Simulation summary

H atom loss from gaseous MoO2H to form MoO2 by r2SCAN-D4//ωB97X-D3(BJ) (remark: not checked against measurements) -> bond dissociation energy at 0 K 3.01 eV
gas-phase dissociation ReO2(OMe) → ReO(OMe) + O by PBE0-D3(BJ)//ωB97X-D3(BJ) (remark: not checked against measurements) -> bond dissociation energy at 0 K 6.83 eV
gas-phase dissociation Ta(NEt)F3 → Ta(NEt)F2 + F by r2SCAN-D4//ωB97X-D3(BJ) (remark: not checked against measurements) -> bond dissociation energy at 0 K 6.52 eV
S atom loss from gaseous SbS2 to form SbS by ωB97M-V//ωB97X-D3(BJ) (remark: not checked against measurements) -> bond dissociation energy at 0 K 2.34 eV
loss of CF3 from Zr(CF3)Cl3 to give ZrCl3 in the gas phase by ωB97M-V//ωB97X-D3(BJ) (remark: not checked against measurements) -> bond dissociation energy at 0 K 2.82 eV
O atom loss from gaseous ClO3 to form ClO2 by B2GP-PLYP-D3(BJ)//ωB97X-D3(BJ) (remark: not checked against measurements) -> bond dissociation energy at 0 K 1.41 eV
gas-phase dissociation SiMe2I2 → SiMe2I + I by r2SCAN-D4//ωB97X-D3(BJ) (remark: not checked against measurements) -> bond dissociation energy at 0 K 3.17 eV
gas-phase dissociation RuEt(CO)2 → Ru(CO)2 + C2H5 by r2SCAN-D4//ωB97X-D3(BJ) (remark: not checked against measurements) -> bond dissociation energy at 0 K 2.45 eV
O atom loss from gaseous RhOF2 to form RhF2 by CCSD(T)//ωB97X-D3(BJ) (remark: not checked against measurements; some of this molecule's thresholds have a large triples correction) -> bond dissociation energy at 0 K 3.27 eV
gas-phase dissociation SbH2(vinyl) → SbH2 + C2H3 by B2GP-PLYP-D3(BJ)//ωB97X-D3(BJ) (remark: not checked against measurements) -> bond dissociation energy at 0 K 2.73 eV
F atom loss from gaseous CHF2O to form HCOF, parent molecule: difluoromethoxy radical by r2SCAN-D4//ωB97X-D3(BJ) (remark: not checked against measurements) -> bond dissociation energy at 0 K 1.32 eV
Br atom loss from gaseous ReBr4 to form ReBr3 by r2SCAN-D4//ωB97X-D3(BJ) (remark: not checked against measurements) -> bond dissociation energy at 0 K 2.94 eV